Formula & System & Functional & Remark & Result \\
\hline
a free-standing (011) film of 7 cation layers cut from polar orthorhombic (Pca21) HfO2 & polar axis c, bare & r²SCAN+rVV10 & not checked against measurements; it may have no barrier to the lower form; only metastable & mean cation Bader charge in cation layer 7 (counted from the polarization's positive face) 2.61 e \\
freestanding Hf$_{0.5}$Zr$_{0.5}$O$_2$ membrane with (011) faces and 8 cation layers, derived from the polar oIII polymorph (Pca2_1) & P ∥ c, alt. Hf/Zr planes, O swapped for 2 F on both sides, 2× per side per 37 Å² & r²SCAN+rVV10 & not checked against measurements & mean cation Bader charge in cation layer 7 (counted from the polarization's positive face) 2.69 e; mean cation Bader charge in cation layer 8 (counted from the polarization's positive face) 2.71 e \\
substrate-free ZrO$_2$ film 16 cation layers thick, cut parallel to the ($\bar{1}$01) plane of the monoclinic P21/c crystal & bare surfaces & r²SCAN+rVV10 & not checked against measurements & mean cation Bader charge in cation layer 7 (counted from the surface, mean of both faces) 2.67 e; mean cation Bader charge in cation layer 8 (counted from the surface, mean of both faces) 2.67 e \\